Simulation summary

We ran r2SCAN meta-GGA on LiAs$_{3}$O$_{8}$ (space group Cmmm) and found that its average volume per atom is 9.1 Å³ per atom.
We ran r²SCAN+rVV10 on MgGeSb2 (space group I-42d) and found that its average volume per atom is 31.0 Å³ per atom.
When Ni$_{5}$Ge$_{3}$ (space group P-62m) is calculated with r2SCAN meta-GGA, the average volume per atom is 12.3 Å³ per atom.
We ran rev-vdW-DF2 on In$_{2}$Sn$_{2}$Sb$_{3}$ (space group R-3m) and found that its average volume per atom is 29.2 Å³ per atom.
We ran r2SCAN meta-GGA on ScTa$_{2}$N$_{3}$ (space group P6$_{3}$/mmc) and found that its average volume per atom is 10.7 Å³ per atom.
When Zr$_{5}$C$_{3}$N$_{2}$ (space group I4/mmm) is calculated with r2SCAN meta-GGA, the average volume per atom is 12.7 Å³ per atom.
When NiPd$_{2}$GaTe$_{2}$ (space group P6$_{3}$/mmc) is calculated with r2SCAN meta-GGA, the average volume per atom is 20.5 Å³ per atom.
We ran r²SCAN+U on Fe$_{2}$Cr$_{3}$O$_{12}$ (space group R-3) and found that its average volume per atom is 15.1 Å³ per atom.